DFT results

tetragonal AuPt [P4/mmm, No. 123] by MACE-MPA-0 (machine-learned potential) => volume 16.7 Å³/atom